## gallium on the hafnium site near the interface of a-HfO₂ on a-InGaZn₄O₇, 0.7 Å from interface 1 in a-HfO₂, coordinated by 5 O
TASK results
remark: one site in one model; the glass itself may hold the carrier; the same calculation in HSE06 missed its lab check
transition level above valence band of amorphous InGaZn4O7 (+1/-1): 0.10 eV

## interstitial H near the interface of amorphous Al2O3 on amorphous InGaZn4O7, 6.9 Å into the amorphous InGaZn4O7 from interface 2, bonded to 1 O at charge +1, bonded to 1 In + 1 Zn at charge -1
TASK results
remark: one site in one model; the glass itself may hold the carrier; includes a wider rearrangement of the stack; the same calculation in HSE06 missed its lab check
transition level above valence band of amorphous InGaZn4O7 (+1/-1): 2.08 eV